Computed values

When ZrWN$_2$ (P$\bar{6}$m2) is calculated with GGA-PBEsol, the formation energy per atom is -0.93 eV per atom.
When NbMoN$_2$ (Imm2) is calculated with SevenNet-l3i5 (machine-learned potential), the formation energy per atom is -0.66 eV per atom.
We ran optB88-vdW on a two-dimensional crystal of BiSbSeTe$_2$ (R3m) (1 layer) (remark: doubtful: it includes the strain energy of another functional's geometry) and found that its formation energy per atom is -0.14 eV per atom.
When a sheet of NbWS2Se2 (Cm) (1 layer) is calculated with DFT-LDA (remark: doubtful: it includes the strain energy of another functional's geometry), the formation energy per atom is -0.85 eV per atom.
When CaPb$_3$I$_8$ (P$\bar{3}$m1) is calculated with PET-MAD-S 1.6+D3(BJ) (machine-learned potential), the formation energy per atom is -1.28 eV per atom.
We ran DFT-LDA on SnGeSeTe (P21/m) (remark: doubtful: it includes the strain energy of another functional's geometry) and found that its formation energy per atom is -0.17 eV per atom.
Experimentally, Sc2O3 (Ia-3) has a formation enthalpy of -1909.9 kJ/mol (298 K). When A-type scandium oxide is calculated with PW91 (remark: doubtful: it includes the strain energy of another functional's geometry), the formation energy per atom is -3.51 eV per atom.
When SrHfZnCd$_3$Sb$_4$ (Pm) is calculated with GGA-PBEsol, the formation energy per atom is -0.22 eV per atom.